DFT results

ordered Zr0.25Ti0.75O2 (space group Cmmm, orthorhombic), (100) surface, 9.9 Å thick layer; PBE0; conduction band minimum below the vacuum level 5.10 eV
chalcopyrite AgAlSe2, (110) surface, 10.4 Å thick layer; LDA; conduction band minimum below the vacuum level 4.41 eV